compound; symmetry; case; theory; volume [Å³ per atom]
Na2AgTlF6; R3; -1% biaxial strain in the (11-20) plane; hybrid DFT (HSE06); 15
W3MoSi8; Cmmm, No. 65; -; MACE-MPA-0 (machine-learned potential); 14